{"formula": "CdI2-type VTe₂", "case": "nonmagnetic calculation", "xc": "RPA@PBEsol", "remark": "doubtful: it includes the strain energy of another functional's geometry", "energy relative to the solution obtained from ferromagnetic initial spins [meV per V atom]": -5.52}
{"formula": "pyrochlore Lu₂V₂O₇", "sg": "#227", "case": "nonmagnetic calculation", "xc": "r²SCAN+rVV10", "remark": "doubtful: it includes the strain energy of another functional's geometry", "energy relative to the solution obtained from ferromagnetic initial spins [meV per V atom]": 480.4}
{"formula": "orthorhombic PbVS₃", "sg": "#36", "case": "nonmagnetic calculation", "xc": "DFT (LDA)", "remark": "doubtful: it includes the strain energy of another functional's geometry", "energy relative to the solution obtained from ferromagnetic initial spins [meV per V atom]": -50.12}
{"formula": "VPt2S2Se4", "sg": "P-3m1", "case": "no spin", "xc": "DFT (LDA)", "remark": "doubtful: it includes the strain energy of another functional's geometry", "energy relative to the solution obtained from ferromagnetic initial spins [meV per V atom]": 217.8}
{"formula": "monoclinic V₂GeO₆", "sg": "#12", "case": "nonmagnetic calculation", "xc": "DFT (r2SCAN)", "energy relative to the solution obtained from ferromagnetic initial spins [meV per V atom]": 241.9}
{"formula": "VSe2", "sg": "P-3m1", "case": "spins alternating (0001) planes", "xc": "vdW-DF-C09", "remark": "doubtful: it includes the strain energy of another functional's geometry", "energy relative to the solution obtained from ferromagnetic initial spins [meV per V atom]": -0.04}
{"formula": "rhombohedral MgVN₂", "sg": "#166", "case": "nonmagnetic calculation", "xc": "hybrid DFT (HSE06)", "remark": "doubtful: it includes the strain energy of another functional's geometry", "energy relative to the solution obtained from ferromagnetic initial spins [meV per V atom]": 374.8}
{"formula": "monoclinic HfZr₂VN₄", "sg": "#5", "case": "nonmagnetic calculation", "xc": "r²SCAN+rVV10", "remark": "doubtful: it includes the strain energy of another functional's geometry", "energy relative to the solution obtained from ferromagnetic initial spins [meV per V atom]": 523.9}
{"formula": "orthorhombic Zr₃VO", "sg": "#63", "case": "nonmagnetic calculation", "xc": "DFT (LDA)", "remark": "doubtful: it includes the strain energy of another functional's geometry", "energy relative to the solution obtained from ferromagnetic initial spins [meV per V atom]": -72.51}
{"formula": "D022 VPt₃", "sg": "#139", "case": "nonmagnetic calculation", "xc": "DFT (r2SCAN)", "remark": "doubtful: it includes the strain energy of another functional's geometry", "energy relative to the solution obtained from ferromagnetic initial spins [meV per V atom]": 84.03}
{"formula": "VPt2S6", "sg": "R-3", "case": "spins alternating (10-11) planes", "xc": "PBEsol+SOC", "remark": "doubtful: it includes the strain energy of another functional's geometry", "energy relative to the solution obtained from ferromagnetic initial spins [meV per V atom]": 60.45}
{"formula": "trigonal V₂SnO₆", "sg": "#162", "case": "nonmagnetic calculation", "xc": "DFT (LDA)", "remark": "doubtful: it includes the strain energy of another functional's geometry", "energy relative to the solution obtained from ferromagnetic initial spins [meV per V atom]": -5.19}
{"formula": "monoclinic HfZrVTe₆", "sg": "#8", "case": "antiferromagnetic order between adjacent (010) planes", "xc": "r²SCAN+D3(BJ)", "remark": "doubtful", "energy relative to the solution obtained from ferromagnetic initial spins [meV per V atom]": -16.86}
{"formula": "trigonal NbV₂S₂Se₄", "sg": "#156", "case": "nonmagnetic calculation", "xc": "r²SCAN+D3(BJ)", "remark": "doubtful: it includes the strain energy of another functional's geometry", "energy relative to the solution obtained from ferromagnetic initial spins [meV per V atom]": 208.6}
{"formula": "VHfS4", "sg": "I-4", "case": "no spin", "xc": "MS-B86bl", "remark": "doubtful: it includes the strain energy of another functional's geometry", "energy relative to the solution obtained from ferromagnetic initial spins [meV per V atom]": 438.3}
{"formula": "trigonal NbV₂Se₄Te₂", "sg": "#156", "case": "nonmagnetic calculation", "xc": "MS-B86bl", "remark": "doubtful: it includes the strain energy of another functional's geometry", "energy relative to the solution obtained from ferromagnetic initial spins [meV per V atom]": 208.4}
{"formula": "W2VS4Se2", "sg": "P3m1", "case": "no spin", "xc": "DFT (LDA)", "remark": "doubtful: it includes the strain energy of another functional's geometry", "energy relative to the solution obtained from ferromagnetic initial spins [meV per V atom]": -3.75}
{"formula": "VIn3O6", "sg": "R3", "case": "spins alternating (0001) planes", "xc": "mBEEF", "remark": "doubtful: it includes the strain energy of another functional's geometry", "energy relative to the solution obtained from ferromagnetic initial spins [meV per V atom]": -10.01}
{"formula": "RbCaVI2Cl4", "sg": "C2", "case": "spins alternating (001) planes", "xc": "WC", "remark": "doubtful: it includes the strain energy of another functional's geometry", "energy relative to the solution obtained from ferromagnetic initial spins [meV per V atom]": 0.50}
{"formula": "trigonal V₃Se₄Te₂", "sg": "#156", "case": "nonmagnetic calculation", "xc": "DFT (LDA)", "remark": "doubtful: it includes the strain energy of another functional's geometry", "energy relative to the solution obtained from ferromagnetic initial spins [meV per V atom]": -7.35}
{"formula": "monoclinic Sr₂VNbO₆", "sg": "#12", "case": "antiferromagnetic order between adjacent (010) planes", "xc": "DFT (r2SCAN)", "remark": "doubtful: it includes the strain energy of another functional's geometry", "energy relative to the solution obtained from ferromagnetic initial spins [meV per V atom]": -66.36}
{"formula": "tetragonal VNbTaO₆", "sg": "#102", "case": "antiferromagnetic order between adjacent (001) planes", "xc": "AM05", "remark": "doubtful: it includes the strain energy of another functional's geometry", "energy relative to the solution obtained from ferromagnetic initial spins [meV per V atom]": -12.04}
{"formula": "trigonal VPt₂SSe₅", "sg": "#156", "case": "nonmagnetic calculation", "xc": "mBEEF", "remark": "doubtful: it includes the strain energy of another functional's geometry", "energy relative to the solution obtained from ferromagnetic initial spins [meV per V atom]": 515.2}
{"formula": "rhombohedral SrVF₆", "sg": "#166", "case": "antiferromagnetic order between adjacent (101̄1) planes", "xc": "DFT (r2SCAN)", "remark": "doubtful: it includes the strain energy of another functional's geometry", "energy relative to the solution obtained from ferromagnetic initial spins [meV per V atom]": -13.26}